Computed values

| Formula | Space group | Theory | Remark | Average DOS within approximately ±0.4 eV of the Fermi level [states/eV per atom] | Near-EF spin polarization [%] | Largest atomic spin magnetic moment [Bohr magnetons] |
|---|---|---|---|---|---|---|
| CrV₂S₄ | P1̄ | HSE06 | doubtful: the cell isn't fully relaxed | 0.128 | -31.72 | 2.949 |